Computed values

r2SCAN+rVV10 run on pristine Ru(0001), reaction [C6H17N2Si]* + HfI4 → I* + [C6H17N2Si]HfI3* at a full inhibitor layer of bis(dimethylamino)dimethylsilane (bound by SiMe2(NMe2)2 → SiC6H17N2* + ½ H2; 1.9 per nm²), in-plane cell area 1.57 nm² (remark: not checked against measurements) finished: reaction energy (from the separated reactants to the adsorbed products) = -1.32 eV